First-principles data

PBEsol run on carbon (space group Fd-3m, no. 227), diffusion of interstitial gold, path: the lowest for long-range travel, charge -1 (remark: the same calculation in r2SCAN missed its lab check) finished: migration volume ΔVm = ∂Em/∂P = 1.2 Å3, biaxial strain sensitivity of the activation energy for migration, (001) plane, tension positive, signed minimum over orientations = -113 meV/%, dE_m/dε for in-plane biaxial strain, (001) plane (ε > 0 in tension, max. over orientations) = -3 meV/%, minimum strain derivative of the migration barrier over orientations, uniaxial stress along [110] (tensile strain positive) = -413 meV/%, maximum strain derivative of the migration barrier over orientations, uniaxial stress along [110] (tensile strain positive) = 359 meV/%
rev-vdW-DF2 run on W(CO)6 adsorbed on bare TiN(111), ending in Ti, coverage 1.08 per nm², intact finished: closest bonding distance of adsorbate W to surface Ti = 2.69 Å